{"compound": "BaBeO₂", "space_group": "R-3c, rhombohedral", "method": "DFT (r2SCAN)", "volume [Å³/atom]": 15.3}
{"compound": "Mg₇H₁₂F₂", "space_group": "P2₁/c, monoclinic", "system": "start: r²SCAN", "method": "G0W0@r2SCAN", "lowest direct QP gap from one-shot GW starting from r2SCAN [eV]": 7.54, "direct QP gap minus fundamental QP gap (G_0W_0 from r2SCAN) [eV]": 0.35}
{"compound": "KBa₅BiZn₃Ge₅O₂₁", "space_group": "P2₁, monoclinic", "method": "r2SCAN+U", "magnetic moment [Bohr magnetons per atom]": 0.00}
{"compound": "CoNi₂GeAs", "space_group": "Pnma, orthorhombic", "method": "DFT (r2SCAN)", "calculated Eg [eV]": 0.00}